Computed values

Within HSE06+D3(BJ), InBiSe in No. 11 is found to have a bulk modulus B$_0$ of 23 GPa.

Within PET-MAD-S 1.6+D3(BJ) (machine-learned potential), Mo2W2Se7S in Cm (-1% uniaxial strain along [001]) is found to have a minimum optical phonon frequency ω$_{min}$ at the Γ point (imaginary modes negative) of 19.26 cm^-1.

Pb$_6$CdSe$_7$ in No. 139 (under biaxial strain of -0.5% in the (110) plane) was studied in PBEsol, where its E$_{strained}$ − E$_{unstrained}$ equals 0.635 meV atom⁻¹ and its ⟨σ$_∥$⟩ (tension positive) equals -0.745 GPa.

SrSbNO$_2$ in No. 46 was studied in revPBE0, where its cell volume per atom equals 13.2 Å³/atom.